LaPt$_{2}$Au$_{10}$ in No. 69 was studied in r2SCAN, where its avg. Im ε$_{inter}$ for λ from 800 to 2500 nm equals 36.